hybrid DFT (HSE06) gives Ti4RuAg (P4/mmm) a calculated band gap of 0.0 eV. DFT (PBEsol) predicts that the (11-20) surface of MgPbSe2 (R3m) (6.0 Å film) has an ionization potential (IP) of 5.1 eV. PBEsol+D3(BJ) predicts that a (10$\bar{1}$0)-oriented slab of NaSrBi (about 7 Å thick, orientation given in the ordered crystal's axes, with barium in place of the outermost strontium) has an ionization potential (IP) of 2.8 eV. SevenNet-l3i5 (machine-learned potential) predicts that a neutral vacancy on the mercury sublattice in CdHgZn$_2$S$_4$ (No. 111) (vs. pure elements, 32 atoms/cell) has a defect formation enthalpy ΔH$_f$ of 1.9 eV.